SnGe4C (Cm), In substituting for Ge (next to 1 C), 12.5% In
functional: HSEsol
density of states within about 0.4 eV of the Fermi energy: 0.130 states/eV per atom

Nb2Al3Pt3 (Pmmn)
functional: PBEsol
mean atomic volume: 15.5 A^3/atom